DFT results

Formula & Space group & System & Method & Remark & Result \\
\hline
AgSnSb & F4̄3m, cubic & +2.25% uniaxial strain parallel to [001] & PBEsol+D3(BJ) & doubtful & lowest optical phonon frequency at Γ (imaginary shown as negative) 74.67 cm⁻¹ \\
ordered InAs₀.₂Sb₀.₈ & I4̄, tetragonal & - & optPBE-vdW & - & lowest optical phonon frequency at Γ (imaginary shown as negative) 43.69 cm⁻¹ \\
rock-salt BaO & Fm-3m & +0.5% biaxial strain in the (001) plane & GGA-PBEsol & doubtful: two programs disagree under PBEsol & lowest optical phonon frequency at Γ (imaginary shown as negative) 80.09 cm⁻¹ \\
Zn5S4Se & Imm2 & - & HSE06 & - & calculated lowest direct bandgap 2.988 eV \\
ordered In₀.₂₅Al₀.₇₅N & R3m, rhombohedral & biaxially strained by +2.4% in the (0001) plane & r²SCAN & - & strain energy per atom 16.47 meV/atom; mean in-plane normal stress in the tension-positive convention 9.277 GPa \\
AgSnGaF₆ & P3, trigonal & (0001) biaxial strain, ε∥ = +3%, ε⊥ = 0 & r²SCAN & without LO-TO splitting & highest optical phonon frequency at Γ 516 cm⁻¹ \\
Ti2Ge3C5 & R3m & - & PET-OMAD-S (machine-learned potential) & - & shear modulus (VRH average) 82.62 GPa; modulus of elasticity (Hill average) 213.1 GPa; elastic constant C11 305.1 GPa; elastic constant C12 98.68 GPa; elastic constant C13 104.5 GPa; elastic constant C33 294.4 GPa \\
Mg₇Sn & Fm3̄m, cubic & - & PET-MAD-S 1.6 (machine-learned potential) & - & lowest optical phonon frequency at Γ (imaginary shown as negative) 96.09 cm⁻¹ \\